formula	space group	system	theory	remark	result
V₃S₄	C2/m, monoclinic	at T = 600 K	r2SCAN	-	a-axis phonon thermal conductivity κph 5.2 W/(m·K); κph ∥ b 6.0 W/(m·K); κL,c 5.4 W/(m·K)
Sr2VO4	P21/c	-	r2SCAN+U	-	square root of the per-axis mean-square displacement (MSD) of Sr at 298 K 0.089 Å; square root of the per-axis mean-square displacement (MSD) of V at 298 K 0.074 Å; square root of the per-axis mean-square displacement (MSD) of O at 298 K 0.106 Å
2H-CuScO₂	P6₃/mmc, hexagonal	-	r2SCAN	-	sum of the elastic compliance constants s11 and s12 at 0 K 4.23 1/TPa; elastic compliance S13 at 0 K -1.13 1/TPa; elastic compliance S33 at 0 K 3.19 1/TPa
InAl₂N₃	Cc, monoclinic	p-type conduction	HSE06 + spin-orbit coupling	-	thermopower S with 1e+18 carriers/cm³ at 600 K 746 uV/K; thermopower S with 1e+19 carriers/cm³ at 600 K 548 uV/K; thermopower S with 1e+20 carriers/cm³ at 600 K 351 uV/K; thermopower S with 1e+21 carriers/cm³ at 600 K 166 uV/K
CaMg₂Au	Cmcm, orthorhombic	-	r2SCAN	-	square root of the per-axis mean-square displacement (MSD) of Ca at 0 K 0.057 Å; square root of the per-axis mean-square displacement (MSD) of Mg at 0 K 0.062 Å; square root of the per-axis mean-square displacement (MSD) of Au at 0 K 0.037 Å
beta-BaZr(PO₄)₂	-	p-type conduction	r2SCAN + spin-orbit coupling	The holes are so heavy that they may hop rather than move in bands, which the calculation assumes	thermopower S with 1e+18 carriers/cm³ at 900 K 899 uV/K; thermopower S with 1e+19 carriers/cm³ at 900 K 701 uV/K; thermopower S with 1e+20 carriers/cm³ at 900 K 502 uV/K; thermopower S with 1e+21 carriers/cm³ at 900 K 304 uV/K
BaYCuFeO5	P4mm	at 600 K	r2SCAN+U	-	lattice thermal conductivity 2.6 W/(m·K); kL (no isotope scattering) 2.6 W/(m·K); κL at 100 nm grain size 2.2 W/(m·K); lattice thermal diffusivity αL 0.84 mm²/s; constant-volume heat capacity 3.05 MJ/(m³ K); heat-capacity-weighted anharmonic phonon linewidth as a percentage of frequency 6.7
CaMgP2O7	P-1	at 300 K	r2SCAN	-	50% thermal conductivity accumulation frequency at 100 nm grain size 107 cm^-1; 90% thermal conductivity accumulation frequency at 100 nm grain size 319 cm^-1
CaLaCrSnO₆	Pc, monoclinic	-	r2SCAN+U and HSE06	-	largest squared electromechanical coupling factor for thickness-shear vibration 0.1 %; max. e31,f (clamped film) 0.20 C m⁻²; (e31,f²/ε)_max 0.26 GPa
Ca₂HfMoO₆	P2₁/c, monoclinic	-	r2SCAN+U	-	highest lattice vibrational frequency 792 cm^-1; centroid of the phonon DOS 331 cm^-1; TD derived from the average phonon frequency 635 K; max. phononic bandgap width 71 cm^-1; vibrational energy at 0 K 61.5 meV atom⁻¹; specific heat at constant volume at 298 K 0.439 J g⁻¹ K⁻¹
Mg₃Se₂S	Immm, orthorhombic	-	HSE06	-	electronic dielectric constant 5.56; n 2.36; optical birefringence 0.004; reflectivity below the band gap 0.164; electronic polarizability volume 16.9 Å³ per formula unit
FeTaTe₃	P2₁/m, monoclinic	at T = 300 K	r2SCAN+rVV10	-	v_median of heat carriers along the axis of smallest κ 0.91 km s⁻¹; median relaxation time τ of the heat carriers in the most thermally resistive direction 79 ps
SrMg₃SiN₄	I4₁/a, tetragonal	-	r2SCAN	without LO-TO splitting	highest-frequency Γ mode without LO–TO splitting 847 cm^-1
MgNi4O8	R-3m	-	r2SCAN+U	-	first moment of the normalized magnesium partial phonon density of states 357 cm^-1; first moment of the normalized nickel partial phonon density of states 338 cm^-1; first moment of the normalized oxygen partial phonon density of states 510 cm^-1
Sc6MoO12	R-3	-	r2SCAN	-	rms displacement of Sc along c at 298 K 0.069 Å; root-mean-square displacement of scandium perpendicular to the c axis at 298 K 0.074 Å; rms displacement of Mo along c at 298 K 0.058 Å; root-mean-square displacement of molybdenum perpendicular to the c axis at 298 K 0.058 Å; rms displacement of O along c at 298 K 0.076 Å; root-mean-square displacement of oxygen perpendicular to the c axis at 298 K 0.083 Å
BaAgAuGeSe₄	C2, monoclinic	-	r2SCAN+rVV10	-	E_f -0.8 eV/atom